Computed values

When holes in post-aragonite SrCO3 [Pmmn] is calculated with HSE06+SOC, the Seebeck coefficient at 300 K (doping 1e+18 per cm³) is 621 μV/K, the Seebeck coefficient at 300 K (doping 1e+19 per cm³) is 424 μV/K, the Seebeck coefficient at 300 K (doping 1e+20 per cm³) is 233 μV/K and the Seebeck coefficient at 300 K (doping 1e+21 per cm³) is 87 μV/K.
When Sr$_6$InCr(BO$_3$)$_6$ [R$\bar{3}$, #148] is calculated with r2SCAN+U, the mean phonon frequency (Sr) is 139 cm-1, the mean phonon frequency (In) is 170 cm-1, the mean phonon frequency (Cr) is 326 cm-1, the mean phonon frequency (B) is 898 cm-1 and the mean phonon frequency (O) is 478 cm-1.